DFT results

formula; system; method; remark; peak cross-section of the O K-edge absorption (1st of 2 peaks) [Mb]; peak cross-section of the O K-edge absorption (2nd of 2 peaks) [Mb]
a-InGaZnO₄ (low density, 4.75 g/cc); O atom (neighbours In at 2.11 Å (which has 5 O), In at 2.14 Å (6 O), In at 2.17 Å (5 O), In at 2.23 Å (5 O)), defect-free, quenched sample 3, rearranged to a lower form, 1 eV broadening, energy scale calibrated to ZnO's measured peak; r²SCAN with a full core hole; "not checked against measurements; a learned potential made the glass"; 0.91; 0.88